DFT results

We ran r2SCAN+rVV10 on HgAuBr3 in Cc and found that its ΔHf is -0.3 eV/atom.
When BiGeTaO6 in Pc is calculated with r2SCAN+rVV10, the cell volume per atom is 14 Å³/atom.
When Na2CdTe2 in P-4m2 is calculated with HSEsol, the ΔHf is -0.8 eV/atom.
We ran PBE on CuAu-type NiPt and found that its cell volume per atom is 13 Å³/atom.